Simulation summary

crystal & symmetry & functional & result \\
\hline
AuSbO$_{4}$ & Cmmm & r²SCAN+rVV10 & EFG V$_{zz}$ (Sb) -17.9 ×10²¹ V/m²; EFG asymmetry (Sb) 0.98; magnitude of C$_{Q}$(Sb) 235 MHz; position of the highest-frequency peak in the antimony NQR spectrum 62.3 MHz \\
HgSb$_{2}$ & Cmcm & r²SCAN+rVV10 & ρλ along the worst axis 34.6 ×10⁻¹⁶ Ω m² \\
RuSbS & P21/c & r²SCAN & Bader partial charge averaged over Ru sites 0.11 e; Bader partial charge averaged over Sb sites 0.52 e; Bader partial charge averaged over S sites -0.62 e \\
Cs2KEuCl6 & Fm-3m & r²SCAN+rVV10 & theoretical bandgap 0.52 eV \\
Ba2UN3 & Cmme & HSE06 & highest U on-site moment magnitude within atom-centered spheres 0.28 Bohr magnetons \\
C$_{18}$H$_{16}$O$_{4}$ & P2$_{1}$ & r²SCAN+rVV10 & E$_{form}$ -0.21 eV per atom \\
BaSe3 & Pc & r²SCAN+rVV10 shifted to the HSE06 gap & refractive index at 589 nm approximately along c* 2.63; n$_{b}$(589 nm) 2.66; principal refractive index at 589 nm (4° from a) 3.43 \\
KBeInI4 & P21/m & r²SCAN+rVV10 & average Bader volume per K atom 22.4 Å^3; average Bader volume per Be atom 2.7 Å^3; average Bader volume per In atom 33.1 Å^3; average Bader volume per I atom 49.9 Å^3 \\
YNiO$_{3}$ & P6$_{3}$cm & r²SCAN+U & Y 4d partial density of states at the Fermi level per eV per Y atom 0.002; Ni 3d partial density of states at the Fermi level per eV per Ni atom 0.052; O 2p partial density of states at the Fermi level per eV per O atom 0.050 \\
Li4SrAs2 & R-3m & r²SCAN shifted to the HSE06 gap & n(E ⊥ c) at 589 nm 3.05; index of refraction for c-polarized light (589 nm) 3.35 \\
Sc$_{2}$Mg$_{3}$Au$_{2}$Zn & P$\bar{4}$m2 & r²SCAN & imaginary part of the dielectric constant due to interband transitions at 3 eV 12; imaginary part of the dielectric constant due to interband transitions at 5 eV 8.8 \\
InSb$_{2}$Te$_{4}$ & Cmcm & HSE06 & bandgap calculated with spin–orbit coupling (SOC) 0.00 eV \\